First-principles data

When the reaction Mo(PhMe)* → Mo* + PhMe* on Mo(110) is calculated with harmonic transition-state theory on rev-vdW-DF2 (remark: this method missed its lab check on barriers), the 200 °C forward rate constant, log10(k/s⁻¹) is 8.7, the 300 °C forward rate constant, log10(k/s⁻¹) is 9.5, the 400 °C forward rate constant, log10(k/s⁻¹) is 10.0 and the log10 kb (s⁻¹ per site, unit coverages) at 300 °C is 9.1.
We ran harmonic transition-state theory on RPBE//rev-vdW-DF2 on the reaction CCHCHCHC(C)CHC* + O* → CCHC(C)CHCHCC* + OH* on Ru(0001) and found that its log10 of the forward rate constant in site⁻¹ s⁻¹ at 200 °C and unit coverages is -6.5, its log10 of the forward rate constant in site⁻¹ s⁻¹ at 300 °C and unit coverages is -3.0, its log10 of the forward rate constant in site⁻¹ s⁻¹ at 400 °C and unit coverages is -0.5 and its log10 kb (s⁻¹ per site, unit coverages) at 300 °C is 7.3.